Crystal & Case & Method & Remark & Fermi level, counted upwards from the conduction band minimum, at which the ion takes two electrons and parts into a neutral O vacancy and a distant ion (charge +1) [eV] \\
\hline
chlorine substituting for oxygen in amorphous InGaZnO$_{4}$ & original local environment of the O site: 1 Zn at 1.97 Å, 1 Ga at 2.01 Å, 2 In at 2.11 and 2.54 Å & HSE06 (relaxed in HSE06) & a learned potential made the glass; not checked against measurements; one site in one model & 0.11 \\